Computed values

Crystal  Symmetry  Theory  Remark  Maximum spin magnetic moment on a single atom [μ_B]
H₄MnO₂Br₂  C2/m  r2SCAN  not the ground state  4.543